## cubic Rh7Co (Fm-3m)
r²SCAN results
remark: not the ground state
volume: 14 Å³/atom

## hexagonal IrYP (P-62m)
HSE results
remark: doubtful: it includes the strain energy of another functional's geometry
formation energy: -1.3 eV/atom

## orthorhombic CdHgBeTe3 (Imm2)
MACE-MPA-0 (machine-learned potential) results
remark: without LO-TO splitting
highest zone-center phonon: 450 cm-1

## monoclinic GaCaH5 (P2_1)
MACE-MPA-0+D3(BJ) (machine-learned potential) results
formation energy: -0.3 eV/atom

## alpha-Mg2C3, [001]–[010] shear strain: +4.5%
GGA-PBEsol results
energy relative to the unstrained cell: 1.828 meV/atom
shear stress: 1.044 GPa

## CdTe, 3 GPa
r²SCAN results
lattice constant a: 6.421 Å
density: 6.023 g/cm³
mean distance to the nearest neighbour: 2.780 Å
shortest distance from Te to its first shell of neighbours: 2.780 Å
longest distance from Te to its first shell of neighbours: 2.780 Å
change in volume: -6.157 %
expt.: CdTe (cubic, F-43m) at ambient pressure: density = 5.87 g/cm³ (300 K); CdTe (zincblende, F-43m) at ambient pressure: a = 6.481 Å (300 K)

## orthorhombic Ga6P2As3Sb (Pmm2)
r²SCAN results
lowest optical phonon at the zone centre (negative if imaginary): 54.66 cm⁻¹
mean lattice thermal conductivity at 300 K: 23.29 W/(m K)
mean lattice thermal conductivity at 300 K with a single isotope of each element: 23.77 W/(m K)

## orthorhombic Al6P5As (C222), 3 GPa
PET-OMAD-S (machine-learned potential) results
mean lattice thermal conductivity at 300 K: 37.38 W/(m K)
mean lattice thermal conductivity at 300 K with a single isotope of each element: 37.38 W/(m K)

## tetragonal Ru2MoSc3 (P4/mmm)
LDA results
formation energy: -0.2 eV/atom

## trigonal B2AsP (P3m1), superlattice with a 1 + 1 repeat
DD-RSH-CAM results
calculated band gap: 1.7 eV

## ZrMn2O6 (P-31m), at 10 GPa
GGA-PBEsol results
remark: not the ground state; without LO-TO splitting
highest zone-center phonon: 797 cm-1

## orthorhombic Hg2MgTe3 (Cmc2_1)
MACE-MPA-0 (machine-learned potential) results
bulk modulus: 34 GPa